Calculated properties

r²SCAN run on RuNiW2(101) surface (space group #59), NM calculation finished: surface energy = 3.04 J m-2
r2SCAN+rVV10 run on HfTaSe4 (space group P21/m), (001) surface finished: surface energy = 0.19 J m-2
r2SCAN+rVV10 run on Sc3Rb4Sb3Se8(0001) surface (space group #164) (remark: may be polar) finished: surface energy = 0.92 J m-2
r²SCAN run on K2N2O5(10-1) surface (space group #11) finished: surface energy = 0.18 J m-2
r2SCAN+rVV10 run on Sc2KAsS2(0001) surface (space group #194) (remark: may be polar) finished: surface energy = 1.32 J m-2
r²SCAN run on Sn16Cd7PtMg8P32(311) surface (space group #81) (remark: may be polar) finished: surface energy = 0.83 J m-2
r2SCAN+D4 run on TeI(0001) surface (space group #164) finished: surface energy = 0.07 J m-2
r²SCAN run on ZrSiO(021) surface (space group #63) finished: surface energy = 0.68 J m-2
r²SCAN run on Pt9ZnAl17 (space group I-4m2), (100) surface finished: surface energy = 1.46 J m-2
r²SCAN run on SnBaAs2(100) surface (space group #140) finished: surface energy = 0.52 J m-2
r²SCAN run on AlMgNd3S7(21-31) surface (space group #173) finished: surface energy = 0.79 J m-2
r²SCAN run on MnGe16MoSi6O48(-111) surface (space group #1) (remark: may be polar) finished: surface energy = 1.17 J m-2
r²SCAN run on ordered Hf0.5Zr0.5C(10-14) surface (space group #166) finished: surface energy = 1.78 J m-2
r²SCAN run on BeZnO2(210) surface (space group #33) finished: surface energy = 1.28 J m-2
r²SCAN run on WK3AsSe3(110) surface (space group #62) finished: surface energy = 0.22 J m-2
r²SCAN run on ZnMo2Si2(210) surface (space group #127) finished: surface energy = 1.97 J m-2
r²SCAN run on ordered AcAs0.25P0.75(100) surface (space group #221) finished: surface energy = 0.62 J m-2
r²SCAN run on Heusler MnPd2Sb(331) surface finished: surface energy = 0.99 J m-2
r²SCAN run on HfSc(10-10) surface (space group #187) finished: surface energy = 1.65 J m-2
r²SCAN run on LaCaLiTeO6(10-1) surface (space group #7) finished: surface energy = 0.99 J m-2
r²SCAN run on Pt8Sr2As(131) surface (space group #38) finished: surface energy = 1.37 J m-2
r²SCAN run on RhAl3O6(010) surface (space group #7) finished: surface energy = 3.52 J m-2
r²SCAN run on VTaAl2N4(111) surface (space group #59) finished: surface energy = 2.58 J m-2
r²SCAN run on Ga3Ni20B6(110) surface (space group #225), NM calculation finished: surface energy = 2.43 J m-2
r²SCAN run on InCuSi4P4(3-10) surface (space group #1) (remark: may be polar) finished: surface energy = 1.07 J m-2
r2SCAN+U run on BeNiAl4O8 (space group P63mc), (21-30) surface finished: surface energy = 1.95 J m-2
r²SCAN run on Ta2Ce2C3(001) surface (space group #12) finished: surface energy = 1.35 J m-2
r²SCAN run on NbCu3O4(110) surface (space group #121) (remark: perhaps lowered by a distortion) finished: surface energy = 0.52 J m-2
r2SCAN+rVV10 run on Y2S3(012) surface (space group #70) finished: surface energy = 0.83 J m-2
r2SCAN+U+rVV10 run on VCrO5(101) surface (space group #11) finished: surface energy = 0.50 J m-2
r2SCAN+rVV10 run on BiMgK(001) surface (space group #129) finished: surface energy = 0.21 J m-2
r2SCAN+rVV10 run on CdPbBr4(101) surface (space group #88) finished: surface energy = 0.26 J m-2